Relaxed structures from a DFT study of Re on Ta's site at the ⟨100⟩ edge dislocation in Ta (Im-3m)

They can include metastable forms and reference structures, such as a clean host or a free molecule. Learned potentials proposed many of the starting structures, and made any amorphous part.

The defect in the dipole's cell (ReTa407), relaxed in PBEsol with the first 198 atoms held:
408
Lattice="28.0768 0 0 0.112 27.8346 2.3206 0 0 9.2825" pbc="T T T"
Ta 1.74 1.215 2.318
Ta 12.309 1.242 2.318
Ta 5.327 1.472 2.318
Ta 8.729 1.502 2.318
Ta 17.715 3.101 2.318
Ta 21.093 3.052 2.319
Ta 24.468 3.122 2.318
Ta 14.313 3.249 2.318
Ta 27.883 3.274 2.318
Ta 3.347 3.497 2.319
Ta 10.697 3.538 2.317
Ta 7.019 3.828 2.317
Ta 16.106 5.436 2.319
Ta 19.435 5.353 2.319
Ta 22.764 5.365 2.319
Ta 26.097 5.458 2.318
Ta 1.37 5.593 2.318
Ta 12.763 5.572 2.317
Ta 4.778 5.749 2.321
Ta 9.258 5.774 2.313
Ta 17.836 7.697 2.318
Ta 21.106 7.659 2.319
Ta 24.381 7.711 2.319
Ta 14.589 7.81 2.318
Ta 27.636 7.831 2.318
Ta 2.739 8.019 2.319
Ta 11.427 8.005 2.315
Ta 5.71 8.284 2.317
Ta 8.484 8.375 2.315
Ta 0.963 10.323 2.319
Ta 13.211 10.316 2.317
Ta 4.005 10.595 2.318
Ta 10.188 10.617 2.316
Ta 7.082 10.804 2.316
Ta 5.515 13.109 2.318
Ta 8.672 13.114 2.316
Ta 3.933 15.4 2.317
Ta 10.266 15.406 2.318
Ta 7.101 15.495 2.317
Ta 5.497 17.825 2.317
Ta 8.721 17.83 2.318
Ta 7.118 20.176 2.318
Ta 5.461 22.47 2.318
Ta 8.789 22.482 2.318
Ta 3.756 24.713 2.319
Ta 10.51 24.734 2.319
Ta 7.131 24.783 2.318
Ta 1.984 26.882 2.318
Ta 12.273 26.921 2.318
Ta 5.442 27.041 2.318
Ta 8.841 27.06 2.318
Ta 14.161 1.058 4.639
Ta 28.016 1.079 4.639
Ta 3.553 1.359 4.638
Ta 10.469 1.425 4.638
Ta 7.043 1.525 4.638
Ta 19.401 3.06 4.639
Ta 22.783 3.075 4.639
Ta 16.023 3.164 4.639
Ta 26.164 3.188 4.639
Ta 1.551 3.376 4.639
Ta 12.562 3.352 4.638
Ta 5.207 3.688 4.639
Ta 8.789 3.801 4.638
Ta 21.1 5.344 4.639
Ta 17.769 5.387 4.64
Ta 24.431 5.407 4.639
Ta 14.436 5.5 4.639
Ta 27.765 5.52 4.638
Ta 11.097 5.629 4.637
Ta 3.053 5.663 4.64
Ta 6.778 5.936 4.645
Ta 16.206 7.748 4.639
Ta 19.47 7.666 4.639
Ta 22.744 7.674 4.64
Ta 26.014 7.767 4.639
Ta 1.161 7.909 4.639
Ta 12.992 7.902 4.637
Ta 4.266 8.111 4.638
Ta 9.918 8.076 4.635
Ta 7.119 8.6 4.637
Ta 2.487 10.444 4.639
Ta 11.692 10.442 4.636
Ta 5.509 10.768 4.638
Ta 8.679 10.779 4.637
Ta 3.943 13.016 4.638
Ta 10.246 13.026 4.637
Ta 7.096 13.143 4.637
Ta 5.514 15.464 4.637
Ta 8.687 15.472 4.638
Ta 7.109 17.841 4.638
Ta 5.48 20.161 4.638
Ta 8.754 20.169 4.639
Ta 7.124 22.491 4.639
Ta 5.441 24.76 4.639
Ta 8.823 24.775 4.639
Ta 3.726 26.98 4.638
Ta 10.546 27.007 4.639
Ta 7.143 27.07 4.639
Ta 1.74 1.215 6.959
Ta 12.309 1.242 6.959
Ta 5.327 1.472 6.959
Ta 8.729 1.501 6.959
Ta 17.715 3.101 6.96
Ta 21.093 3.052 6.96
Ta 24.468 3.122 6.959
Ta 14.313 3.249 6.96
Ta 27.883 3.274 6.959
Ta 3.347 3.497 6.96
Ta 10.697 3.538 6.958
Ta 7.019 3.828 6.959
Ta 16.106 5.436 6.96
Ta 19.435 5.353 6.96
Ta 22.764 5.365 6.96
Ta 26.097 5.458 6.959
Ta 1.37 5.593 6.959
Ta 12.763 5.572 6.958
Ta 4.778 5.749 6.962
Ta 9.258 5.774 6.954
Ta 17.836 7.697 6.96
Ta 21.106 7.659 6.961
Ta 24.381 7.711 6.96
Ta 14.589 7.81 6.959
Ta 27.636 7.831 6.959
Ta 2.739 8.019 6.96
Ta 11.427 8.005 6.956
Ta 5.71 8.284 6.958
Ta 8.484 8.375 6.956
Ta 0.963 10.323 6.96
Ta 13.211 10.316 6.958
Ta 4.005 10.595 6.959
Ta 10.188 10.617 6.957
Ta 7.082 10.804 6.958
Ta 5.515 13.109 6.959
Ta 8.672 13.114 6.957
Ta 3.933 15.4 6.958
Ta 10.266 15.406 6.959
Ta 7.101 15.495 6.958
Ta 5.497 17.825 6.958
Ta 8.721 17.83 6.959
Ta 7.118 20.176 6.959
Ta 5.461 22.47 6.96
Ta 8.789 22.482 6.959
Ta 3.756 24.713 6.96
Ta 10.51 24.734 6.96
Ta 7.131 24.783 6.959
Ta 1.984 26.882 6.959
Ta 12.273 26.921 6.959
Ta 5.442 27.041 6.959
Ta 8.841 27.06 6.96
Ta 14.162 1.058 9.28
Ta 28.016 1.079 9.28
Ta 3.553 1.359 9.279
Ta 10.469 1.425 9.279
Ta 7.043 1.525 9.279
Ta 19.401 3.06 9.28
Ta 22.783 3.075 9.28
Ta 16.023 3.164 9.28
Ta 26.164 3.188 9.28
Ta 1.551 3.376 9.28
Ta 12.562 3.352 9.279
Ta 5.206 3.688 9.28
Ta 8.789 3.801 9.279
Ta 21.1 5.343 9.28
Ta 17.769 5.387 9.281
Ta 24.431 5.407 9.279
Ta 14.436 5.5 9.28
Ta 27.765 5.52 9.279
Ta 11.097 5.629 9.277
Ta 3.053 5.663 9.281
Ta 6.778 5.936 9.285
Ta 16.206 7.748 9.28
Ta 19.47 7.666 9.28
Ta 22.744 7.674 9.281
Ta 26.014 7.767 9.28
Ta 1.161 7.909 9.28
Ta 12.992 7.902 9.277
Ta 4.266 8.111 9.279
Ta 9.918 8.076 9.276
Ta 7.119 8.6 9.277
Ta 2.487 10.444 9.28
Ta 11.692 10.442 9.277
Ta 5.509 10.768 9.279
Ta 8.679 10.779 9.277
Ta 3.943 13.016 9.279
Ta 10.246 13.026 9.278
Ta 7.096 13.143 9.278
Ta 5.514 15.464 9.278
Ta 8.687 15.472 9.279
Ta 7.109 17.841 9.278
Ta 5.48 20.161 9.279
Ta 8.754 20.169 9.28
Ta 7.125 22.491 9.279
Ta 5.441 24.76 9.28
Ta 8.823 24.775 9.28
Ta 3.726 26.98 9.279
Ta 10.546 27.007 9.279
Ta 7.143 27.07 9.279
Ta 22.51 19.542 2.249
Ta 19.385 0.771 2.318
Ta 22.779 0.789 2.319
Ta 15.956 0.911 2.319
Ta 26.238 0.953 2.319
Ta 19.503 10.008 2.319
Ta 22.725 10.012 2.32
Ta 16.318 10.119 2.318
Ta 25.92 10.128 2.32
Ta 21.122 12.347 2.32
Ta 17.959 12.435 2.319
Ta 24.29 12.439 2.319
Ta 14.854 12.639 2.319
Ta 27.402 12.641 2.32
Ta 2.403 12.881 2.318
Ta 11.788 12.891 2.318
Ta 19.552 14.734 2.317
Ta 22.709 14.734 2.317
Ta 16.442 14.95 2.32
Ta 25.817 14.953 2.319
Ta 0.819 15.192 2.319
Ta 13.375 15.198 2.319
Ta 21.141 17.029 2.323
Ta 18.041 17.232 2.319
Ta 24.215 17.244 2.314
Ta 15.015 17.52 2.321
Ta 27.265 17.507 2.322
Ta 2.305 17.705 2.319
Ta 11.908 17.716 2.321
Ta 19.749 19.468 2.27
Ta 16.794 19.834 2.325
Ta 25.495 19.811 2.326
Ta 0.595 20.001 2.323
Ta 13.632 20.024 2.321
Ta 3.845 20.123 2.318
Ta 10.387 20.137 2.319
Ta 18.948 22.064 2.339
Ta 23.461 22.068 2.314
Ta 26.859 22.24 2.319
Ta 15.452 22.263 2.322
Ta 2.128 22.377 2.321
Ta 12.115 22.399 2.319
Ta 21.218 23.984 2.307
Ta 17.519 24.298 2.314
Ta 24.88 24.334 2.313
Ta 0.342 24.562 2.32
Ta 13.907 24.588 2.32
Ta 19.501 26.317 2.317
Ta 22.896 26.354 2.315
Ta 15.916 26.593 2.318
Ta 26.483 26.619 2.319
Ta 17.683 0.823 4.641
Ta 21.08 0.759 4.642
Ta 24.495 0.854 4.64
Ta 17.903 10.049 4.639
Ta 21.114 9.996 4.641
Ta 24.328 10.057 4.641
Ta 14.751 10.209 4.638
Ta 27.493 10.218 4.64
Ta 19.538 12.368 4.64
Ta 22.708 12.374 4.641
Ta 16.4 12.525 4.639
Ta 25.852 12.528 4.639
Ta 0.865 12.759 4.639
Ta 13.317 12.759 4.638
Ta 21.128 14.703 4.641
Ta 17.984 14.822 4.641
Ta 24.276 14.826 4.639
Ta 14.916 15.081 4.639
Ta 27.352 15.075 4.639
Ta 2.367 15.306 4.638
Ta 11.831 15.314 4.639
Ta 19.55 17.08 4.641
Ta 22.708 17.081 4.64
Ta 16.544 17.405 4.642
Ta 25.726 17.397 4.639
Ta 0.728 17.615 4.639
Ta 13.477 17.627 4.64
Ta 3.896 17.777 4.637
Ta 10.321 17.788 4.639
Ta 21.11 19.269 4.642
Ta 23.929 19.724 4.641
Ta 18.331 19.777 4.642
Ta 15.234 19.935 4.642
Ta 27.063 19.921 4.639
Ta 2.213 20.067 4.639
Ta 12.016 20.084 4.639
Ta 21.46 21.909 4.633
Ta 17.116 22.209 4.641
Ta 25.174 22.161 4.638
Ta 0.46 22.314 4.64
Ta 13.784 22.334 4.639
Ta 3.794 22.428 4.639
Ta 10.454 22.448 4.638
Ta 19.44 24.029 4.64
Ta 23.025 24.142 4.639
Ta 15.657 24.488 4.64
Ta 26.668 24.455 4.639
Ta 2.061 24.647 4.639
Ta 12.2 24.671 4.639
Ta 21.183 26.304 4.639
Ta 17.76 26.402 4.64
Ta 24.669 26.472 4.64
Ta 0.206 26.755 4.638
Ta 14.062 26.778 4.639
Ta 18.95 22.064 6.95
Ta 19.383 0.769 6.96
Ta 22.782 0.791 6.961
Ta 15.956 0.909 6.96
Ta 26.237 0.953 6.96
Ta 19.503 10.008 6.961
Ta 22.725 10.012 6.962
Ta 16.317 10.119 6.959
Ta 25.92 10.128 6.961
Ta 21.122 12.347 6.962
Ta 17.959 12.435 6.961
Ta 24.29 12.438 6.962
Ta 14.853 12.639 6.958
Ta 27.401 12.641 6.958
Ta 2.403 12.881 6.958
Ta 11.788 12.89 6.958
Ta 19.552 14.733 6.966
Ta 22.709 14.734 6.962
Ta 16.441 14.949 6.961
Ta 25.817 14.953 6.961
Ta 0.82 15.192 6.959
Ta 13.376 15.198 6.959
Ta 21.14 17.029 6.959
Ta 18.04 17.232 6.964
Ta 24.215 17.244 6.965
Ta 15.015 17.52 6.96
Ta 27.265 17.507 6.956
Ta 2.305 17.706 6.956
Ta 11.907 17.716 6.959
Ta 19.748 19.468 7.015
Ta 22.508 19.542 7.033
Ta 16.794 19.835 6.961
Ta 25.496 19.811 6.952
Ta 0.594 20.001 6.956
Ta 13.632 20.024 6.958
Ta 3.845 20.124 6.959
Ta 10.387 20.136 6.959
Ta 23.46 22.067 6.96
Ta 26.859 22.241 6.96
Ta 15.452 22.264 6.96
Ta 2.129 22.378 6.959
Ta 12.115 22.399 6.958
Ta 21.218 23.985 6.972
Ta 17.52 24.298 6.966
Ta 24.879 24.334 6.964
Ta 0.342 24.562 6.958
Ta 13.907 24.588 6.958
Ta 19.502 26.318 6.962
Ta 22.896 26.354 6.964
Ta 15.916 26.593 6.961
Ta 26.483 26.619 6.96
Ta 17.683 0.823 9.279
Ta 21.08 0.759 9.278
Ta 24.495 0.854 9.281
Ta 17.902 10.049 9.28
Ta 21.114 9.996 9.282
Ta 24.329 10.057 9.282
Ta 14.751 10.209 9.28
Ta 27.494 10.217 9.281
Ta 19.536 12.37 9.282
Ta 22.71 12.375 9.282
Ta 16.396 12.523 9.28
Ta 25.857 12.526 9.281
Ta 0.866 12.759 9.28
Ta 13.316 12.759 9.28
Ta 21.129 14.706 9.282
Ta 17.981 14.821 9.282
Ta 24.277 14.827 9.281
Ta 14.913 15.079 9.281
Ta 27.356 15.074 9.28
Ta 2.367 15.307 9.279
Ta 11.83 15.314 9.28
Ta 19.555 17.098 9.283
Ta 22.699 17.102 9.28
Ta 16.529 17.396 9.283
Ta 25.752 17.381 9.28
Ta 0.737 17.615 9.28
Ta 13.471 17.626 9.281
Ta 3.894 17.778 9.278
Ta 10.322 17.788 9.28
Re 21.092 19.186 9.283
Ta 24.022 19.704 9.28
Ta 18.282 19.774 9.284
Ta 15.22 19.932 9.283
Ta 27.079 19.926 9.28
Ta 2.211 20.068 9.28
Ta 12.016 20.085 9.28
Ta 21.526 21.767 9.276
Ta 17.109 22.214 9.283
Ta 25.176 22.165 9.279
Ta 0.466 22.318 9.281
Ta 13.78 22.334 9.281
Ta 3.793 22.428 9.28
Ta 10.454 22.448 9.279
Ta 19.463 23.982 9.281
Ta 23.015 24.132 9.28
Ta 15.648 24.487 9.281
Ta 26.676 24.458 9.28
Ta 2.06 24.648 9.281
Ta 12.201 24.671 9.28
Ta 21.182 26.289 9.281
Ta 17.767 26.391 9.281
Ta 24.671 26.472 9.281
Ta 0.207 26.758 9.28
Ta 14.058 26.781 9.28

The defect in the dipole's cell (ReTa407), relaxed in PBEsol with the first 200 atoms held:
408
Lattice="28.0768 0 0 0.112 27.8346 2.3206 0 0 9.2825" pbc="T T T"
Ta 26.24 0.953 2.319
Ta 1.74 1.215 2.318
Ta 12.309 1.242 2.318
Ta 5.327 1.472 2.318
Ta 8.729 1.502 2.318
Ta 17.715 3.101 2.318
Ta 21.093 3.052 2.319
Ta 24.468 3.122 2.318
Ta 14.313 3.249 2.318
Ta 27.883 3.274 2.318
Ta 3.347 3.497 2.319
Ta 10.697 3.538 2.317
Ta 7.019 3.828 2.317
Ta 16.106 5.436 2.319
Ta 19.435 5.353 2.319
Ta 22.764 5.365 2.319
Ta 26.097 5.458 2.318
Ta 1.37 5.593 2.318
Ta 12.763 5.572 2.317
Ta 4.778 5.749 2.321
Ta 9.258 5.774 2.313
Ta 17.836 7.697 2.318
Ta 21.106 7.659 2.319
Ta 24.381 7.711 2.319
Ta 14.589 7.81 2.318
Ta 27.636 7.831 2.318
Ta 2.739 8.019 2.319
Ta 11.427 8.005 2.315
Ta 5.71 8.284 2.317
Ta 8.484 8.375 2.315
Ta 0.963 10.323 2.319
Ta 4.005 10.595 2.318
Ta 10.188 10.617 2.316
Ta 7.082 10.804 2.316
Ta 2.404 12.882 2.318
Ta 5.515 13.109 2.318
Ta 8.672 13.114 2.316
Ta 3.933 15.4 2.317
Ta 7.101 15.495 2.317
Ta 5.497 17.825 2.317
Ta 3.844 20.124 2.318
Ta 7.118 20.176 2.318
Ta 5.461 22.47 2.318
Ta 3.756 24.713 2.319
Ta 7.131 24.783 2.318
Ta 1.984 26.882 2.318
Ta 5.442 27.041 2.318
Ta 8.841 27.06 2.318
Ta 28.016 1.079 4.639
Ta 3.553 1.359 4.638
Ta 10.469 1.425 4.638
Ta 7.043 1.525 4.638
Ta 19.401 3.06 4.639
Ta 22.783 3.075 4.639
Ta 16.023 3.164 4.639
Ta 26.164 3.188 4.639
Ta 1.551 3.376 4.639
Ta 12.562 3.352 4.638
Ta 5.207 3.688 4.639
Ta 8.789 3.801 4.638
Ta 21.1 5.344 4.639
Ta 17.769 5.387 4.64
Ta 24.431 5.407 4.639
Ta 14.436 5.5 4.639
Ta 27.765 5.52 4.638
Ta 11.097 5.629 4.637
Ta 3.053 5.663 4.64
Ta 6.778 5.936 4.645
Ta 16.206 7.748 4.639
Ta 19.47 7.666 4.639
Ta 22.744 7.674 4.64
Ta 26.014 7.767 4.639
Ta 1.161 7.909 4.639
Ta 12.992 7.902 4.637
Ta 4.266 8.111 4.638
Ta 9.918 8.076 4.635
Ta 7.119 8.6 4.637
Ta 27.495 10.216 4.64
Ta 2.487 10.444 4.639
Ta 11.692 10.442 4.636
Ta 5.509 10.768 4.638
Ta 8.679 10.779 4.637
Ta 0.867 12.76 4.639
Ta 3.943 13.016 4.638
Ta 7.096 13.143 4.637
Ta 2.367 15.309 4.639
Ta 5.514 15.464 4.637
Ta 8.687 15.472 4.638
Ta 3.894 17.779 4.637
Ta 7.109 17.841 4.638
Ta 5.48 20.161 4.638
Ta 3.793 22.427 4.64
Ta 7.124 22.491 4.639
Ta 2.06 24.647 4.64
Ta 5.441 24.76 4.639
Ta 8.823 24.775 4.639
Ta 0.208 26.756 4.639
Ta 3.726 26.98 4.638
Ta 10.546 27.007 4.639
Ta 7.143 27.07 4.639
Ta 26.24 0.953 6.96
Ta 1.74 1.215 6.959
Ta 12.309 1.242 6.959
Ta 5.327 1.472 6.959
Ta 8.729 1.501 6.959
Ta 17.715 3.101 6.96
Ta 21.093 3.052 6.96
Ta 24.468 3.122 6.959
Ta 14.313 3.249 6.96
Ta 27.883 3.274 6.959
Ta 3.347 3.497 6.96
Ta 10.697 3.538 6.958
Ta 7.019 3.828 6.959
Ta 16.106 5.436 6.96
Ta 19.435 5.353 6.96
Ta 22.764 5.365 6.96
Ta 26.097 5.458 6.959
Ta 1.37 5.593 6.959
Ta 12.763 5.572 6.958
Ta 4.778 5.749 6.962
Ta 9.258 5.774 6.954
Ta 17.836 7.697 6.96
Ta 21.106 7.659 6.961
Ta 24.381 7.711 6.96
Ta 14.589 7.81 6.959
Ta 27.636 7.831 6.959
Ta 2.739 8.019 6.96
Ta 11.427 8.005 6.956
Ta 5.71 8.284 6.958
Ta 8.484 8.375 6.956
Ta 0.963 10.323 6.96
Ta 4.005 10.595 6.959
Ta 10.188 10.617 6.957
Ta 7.082 10.804 6.958
Ta 2.404 12.882 6.959
Ta 5.515 13.109 6.959
Ta 8.672 13.114 6.957
Ta 3.933 15.4 6.958
Ta 7.101 15.495 6.958
Ta 5.497 17.825 6.958
Ta 3.844 20.124 6.959
Ta 7.118 20.176 6.959
Ta 5.461 22.47 6.96
Ta 3.756 24.713 6.96
Ta 7.131 24.783 6.959
Ta 1.984 26.882 6.959
Ta 5.442 27.041 6.959
Ta 8.841 27.06 6.96
Ta 28.016 1.079 9.28
Ta 3.553 1.359 9.279
Ta 10.469 1.425 9.279
Ta 7.043 1.525 9.279
Ta 19.401 3.06 9.28
Ta 22.783 3.075 9.28
Ta 16.023 3.164 9.28
Ta 26.164 3.188 9.28
Ta 1.551 3.376 9.28
Ta 12.562 3.352 9.279
Ta 5.206 3.688 9.28
Ta 8.789 3.801 9.279
Ta 21.1 5.343 9.28
Ta 17.769 5.387 9.281
Ta 24.431 5.407 9.279
Ta 14.436 5.5 9.28
Ta 27.765 5.52 9.279
Ta 11.097 5.629 9.277
Ta 3.053 5.663 9.281
Ta 6.778 5.936 9.285
Ta 16.206 7.748 9.28
Ta 19.47 7.666 9.28
Ta 22.744 7.674 9.281
Ta 26.014 7.767 9.28
Ta 1.161 7.909 9.28
Ta 12.992 7.902 9.277
Ta 4.266 8.111 9.279
Ta 9.918 8.076 9.276
Ta 7.119 8.6 9.277
Ta 27.495 10.216 9.28
Ta 2.487 10.444 9.28
Ta 11.692 10.442 9.277
Ta 5.509 10.768 9.279
Ta 8.679 10.779 9.277
Ta 0.867 12.76 9.28
Ta 3.943 13.016 9.279
Ta 7.096 13.143 9.278
Ta 2.367 15.309 9.279
Ta 5.514 15.464 9.278
Ta 8.687 15.472 9.279
Ta 3.894 17.779 9.278
Ta 7.109 17.841 9.278
Ta 5.48 20.161 9.279
Ta 3.793 22.427 9.28
Ta 7.125 22.491 9.279
Ta 2.06 24.647 9.28
Ta 5.441 24.76 9.28
Ta 8.823 24.775 9.28
Ta 0.208 26.756 9.28
Ta 3.726 26.98 9.279
Ta 10.546 27.007 9.279
Ta 7.143 27.07 9.279
Ta 19.383 0.769 2.317
Ta 22.777 0.792 2.318
Ta 15.954 0.91 2.318
Ta 19.508 10.007 2.319
Ta 22.729 10.015 2.32
Ta 16.318 10.113 2.318
Ta 25.921 10.132 2.32
Ta 13.21 10.312 2.317
Ta 21.128 12.348 2.32
Ta 17.96 12.423 2.319
Ta 24.291 12.448 2.32
Ta 14.846 12.625 2.318
Ta 27.401 12.647 2.319
Ta 11.783 12.887 2.317
Ta 19.553 14.724 2.32
Ta 22.709 14.752 2.319
Ta 16.428 14.924 2.32
Ta 25.808 14.969 2.319
Ta 0.815 15.194 2.318
Ta 13.365 15.192 2.319
Ta 10.261 15.405 2.318
Ta 21.142 17.057 2.319
Ta 18.022 17.202 2.32
Ta 24.199 17.277 2.318
Ta 14.974 17.496 2.32
Ta 27.25 17.512 2.318
Ta 2.3 17.705 2.317
Ta 11.89 17.716 2.319
Ta 8.719 17.831 2.318
Re 19.655 19.262 2.32
Ta 22.468 19.629 2.319
Ta 16.703 19.802 2.322
Ta 25.479 19.824 2.319
Ta 0.588 19.995 2.319
Ta 13.612 20.026 2.319
Ta 10.387 20.144 2.318
Ta 19.076 21.847 2.326
Ta 23.484 22.11 2.317
Ta 26.865 22.238 2.318
Ta 15.459 22.259 2.321
Ta 2.129 22.372 2.319
Ta 12.116 22.407 2.318
Ta 8.79 22.485 2.317
Ta 21.2 23.967 2.319
Ta 17.6 24.22 2.319
Ta 24.913 24.353 2.318
Ta 0.348 24.56 2.319
Ta 13.919 24.586 2.318
Ta 10.514 24.737 2.318
Ta 19.494 26.306 2.319
Ta 22.888 26.352 2.319
Ta 15.949 26.561 2.319
Ta 26.498 26.63 2.319
Ta 12.279 26.923 2.318
Ta 17.681 0.822 4.639
Ta 21.079 0.762 4.639
Ta 24.491 0.855 4.64
Ta 14.168 1.052 4.639
Ta 17.906 10.044 4.638
Ta 21.119 9.997 4.64
Ta 24.331 10.062 4.641
Ta 14.75 10.203 4.638
Ta 19.542 12.364 4.641
Ta 22.712 12.384 4.641
Ta 16.396 12.511 4.638
Ta 25.854 12.537 4.64
Ta 13.312 12.752 4.64
Ta 10.243 13.025 4.638
Ta 21.129 14.706 4.637
Ta 17.977 14.796 4.641
Ta 24.271 14.842 4.64
Ta 14.901 15.064 4.64
Ta 27.349 15.078 4.639
Ta 11.821 15.311 4.639
Ta 19.542 17.047 4.647
Ta 22.688 17.117 4.639
Ta 16.511 17.364 4.638
Ta 25.717 17.4 4.638
Ta 0.722 17.616 4.639
Ta 13.454 17.62 4.643
Ta 10.315 17.791 4.641
Ta 21.034 19.316 4.592
Ta 18.256 19.687 4.577
Ta 23.934 19.733 4.641
Ta 15.211 19.917 4.648
Ta 27.059 19.923 4.64
Ta 2.211 20.063 4.639
Ta 12.011 20.092 4.642
Ta 8.753 20.173 4.639
Ta 17.147 22.172 4.621
Ta 25.187 22.168 4.641
Ta 0.466 22.309 4.64
Ta 13.794 22.337 4.64
Ta 10.457 22.455 4.64
Ta 19.438 24.001 4.626
Ta 23.063 24.185 4.634
Ta 15.695 24.464 4.632
Ta 26.688 24.461 4.639
Ta 12.21 24.673 4.64
Ta 21.172 26.301 4.642
Ta 17.765 26.394 4.634
Ta 24.686 26.49 4.638
Ta 14.082 26.767 4.637
Ta 21.588 21.951 4.711
Ta 19.383 0.769 6.961
Ta 22.777 0.792 6.962
Ta 15.954 0.91 6.961
Ta 19.507 10.007 6.961
Ta 22.729 10.015 6.962
Ta 16.319 10.114 6.959
Ta 25.92 10.132 6.961
Ta 13.21 10.313 6.958
Ta 21.126 12.349 6.962
Ta 17.962 12.423 6.96
Ta 24.289 12.449 6.961
Ta 14.852 12.628 6.959
Ta 27.401 12.646 6.96
Ta 11.784 12.887 6.958
Ta 19.554 14.724 6.962
Ta 22.705 14.753 6.96
Ta 16.43 14.928 6.961
Ta 25.807 14.967 6.96
Ta 0.814 15.195 6.96
Ta 13.367 15.191 6.96
Ta 10.262 15.404 6.959
Ta 21.139 17.055 6.961
Ta 18.018 17.193 6.961
Ta 24.189 17.276 6.96
Ta 15 17.511 6.961
Ta 27.246 17.513 6.96
Ta 2.3 17.705 6.958
Ta 11.9 17.716 6.96
Ta 8.718 17.83 6.959
Ta 19.684 19.418 6.962
Ta 22.453 19.614 6.962
Ta 16.798 19.819 6.963
Ta 25.474 19.822 6.96
Ta 0.589 19.995 6.96
Ta 13.632 20.023 6.961
Ta 10.387 20.143 6.959
Ta 18.991 22.026 6.967
Ta 23.509 22.102 6.958
Ta 26.867 22.238 6.96
Ta 15.474 22.255 6.961
Ta 2.129 22.373 6.96
Ta 12.125 22.404 6.959
Ta 8.79 22.485 6.959
Ta 21.204 24.006 6.961
Ta 17.548 24.263 6.961
Ta 24.92 24.362 6.959
Ta 0.35 24.561 6.96
Ta 13.933 24.579 6.959
Ta 10.515 24.736 6.96
Ta 19.487 26.325 6.96
Ta 22.898 26.36 6.96
Ta 15.936 26.575 6.96
Ta 26.497 26.629 6.96
Ta 12.284 26.918 6.959
Ta 21.59 21.949 9.202
Ta 17.677 0.823 9.281
Ta 21.08 0.759 9.281
Ta 24.491 0.853 9.281
Ta 14.173 1.049 9.281
Ta 17.905 10.045 9.281
Ta 21.119 9.997 9.282
Ta 24.33 10.062 9.282
Ta 14.75 10.203 9.279
Ta 19.541 12.364 9.281
Ta 22.713 12.384 9.282
Ta 16.396 12.512 9.281
Ta 25.854 12.536 9.28
Ta 13.311 12.752 9.278
Ta 10.244 13.025 9.277
Ta 21.13 14.706 9.284
Ta 17.976 14.796 9.282
Ta 24.271 14.843 9.28
Ta 14.901 15.064 9.281
Ta 27.349 15.078 9.28
Ta 11.821 15.311 9.28
Ta 19.542 17.047 9.275
Ta 22.688 17.117 9.28
Ta 16.511 17.365 9.285
Ta 25.717 17.4 9.281
Ta 0.722 17.616 9.279
Ta 13.454 17.62 9.278
Ta 10.314 17.79 9.277
Ta 21.031 19.316 9.33
Ta 18.255 19.688 9.347
Ta 23.935 19.732 9.28
Ta 15.211 19.917 9.275
Ta 27.059 19.923 9.28
Ta 2.211 20.063 9.279
Ta 12.011 20.091 9.277
Ta 8.753 20.172 9.279
Ta 17.146 22.173 9.304
Ta 25.186 22.168 9.277
Ta 0.466 22.31 9.281
Ta 13.794 22.337 9.279
Ta 10.457 22.455 9.277
Ta 19.438 24.001 9.295
Ta 23.063 24.186 9.286
Ta 15.694 24.465 9.288
Ta 26.688 24.46 9.281
Ta 12.211 24.673 9.278
Ta 21.171 26.302 9.278
Ta 17.765 26.394 9.287
Ta 24.687 26.491 9.282
Ta 14.082 26.767 9.282
